[HSE06+rVV10 on r2SCAN+rVV10 geometries] single Au atom on free-standing graphene with a six-atom vacancy (one ring removed) whose 6 edge atoms are substituted by O (remark: not checked against measurements; the saddle is unconfirmed): cross-layer diffusion barrier starting at the landing site = 0.43 eV
[r2SCAN+rVV10] lone Ga atom on a substrate-free pristine 1T-TiS2 single layer (remark: not checked against measurements): cross-layer diffusion barrier starting at the landing site = 3.23 eV
[RPBE on r2SCAN+rVV10 geometries] individual Ni atom on a free-standing 1H-MoSe2 membrane with a defect cut from its upper face by removing one Mo and three Se atoms bonded to it (remark: not checked against measurements; the top is a crossing of two electronic states; assumes that the spin changes freely; leaving the opening costs more): through-sheet diffusion barrier from above, starting at the landing site = 0.08 eV, penetration barrier from below, relative to the landing site = 0.09 eV
[r2SCAN+rVV10] single Pt atom on free-standing monolayer 1H-WSe2 with one Se of the top layer substituted by O (remark: not checked against measurements): through-sheet diffusion barrier from above, starting at the landing site = 2.24 eV, penetration barrier from below, relative to the landing site = 2.47 eV
[HSE06+rVV10 on r2SCAN+rVV10 geometries] single Mg atom on freestanding pristine monolayer 1H-MoSe2 (remark: not checked against measurements; the saddle is unconfirmed; assumes that the spin changes freely): cross-layer diffusion barrier starting at the landing site = 2.90 eV
[rev-vdW-DF2 on r2SCAN+rVV10 geometries] one Ta atom on free-standing monolayer 1T-HfS2 with one S vacancy in the upper face (remark: not checked against measurements): through-sheet diffusion barrier from above, starting at the landing site = 1.96 eV, penetration barrier from below, relative to the landing site = 2.44 eV
[rev-vdW-DF2 on r2SCAN+rVV10 geometries] one Sn atom on free-standing monolayer 1H-MoS2 with one S vacancy in the upper face (remark: not checked against measurements; assumes that the spin changes freely): through-sheet diffusion barrier from above, starting at the landing site = 7.15 eV, penetration barrier from below, relative to the landing site = 5.30 eV
[RPBE on r2SCAN+rVV10 geometries] Al adatom on a free-standing 1H-MoS2 monolayer containing a single top-layer S vacancy (remark: not checked against measurements; assumes that the spin changes freely): through-sheet diffusion barrier from above, starting at the landing site = 4.21 eV, penetration barrier from below, relative to the landing site = 3.89 eV
[rev-vdW-DF2 on r2SCAN+rVV10 geometries] Nb on pristine free-standing 1L h-BN (single atom) (remark: not checked against measurements; assumes that the spin changes freely): cross-layer diffusion barrier starting at the landing site = 4.22 eV
[r2SCAN+rVV10] Ni on free-standing graphene with an N_4 divacancy (N substituting rim carbons) (remark: not checked against measurements; the atom falls into the opening, which then holds it; leaving the opening costs more): cross-layer diffusion barrier starting at the landing site = 0.00 eV
[HSE06+rVV10 on r2SCAN+rVV10 geometries] single Sn atom on freestanding GaSe monolayer with one Se vacancy in the top Se layer (remark: not checked against measurements; may not be converged; a trap on the path costs more to leave; from below, a trap on the path costs more to leave; assumes that the spin changes freely): through-sheet diffusion barrier from above, starting at the landing site = 2.14 eV, penetration barrier from below, relative to the landing site = 0.58 eV
[r2SCAN+rVV10] lone Zr atom on a substrate-free pristine 1T-TiS2 single layer (remark: not checked against measurements): cross-layer diffusion barrier starting at the landing site = 1.69 eV